Calculated properties

RPBE gives a (101̄2)-oriented trigonal samarium hafnium nitride Sm₂HfN₃ surface (space group P3̄m1) an adsorption energy of N by RPBE of 0.35 eV.
DFT-r2SCAN gives SrCa3Y2Hf8Cu3Te6 (space group Cmmm) a density of 7.75 g/cm³, an energy above competing phases of 52 meV/atom, a cohesive energy of 4.98 eV/atom and a states at Fermi level of 0.36 per eV per atom.